Ga4SbAs3 [P-43m] (face: (1 1 0)) was studied in r2SCAN+rVV10, where its E$_{surf}$ of the energetically most favourable (110) termination equals 0.73 J/m2.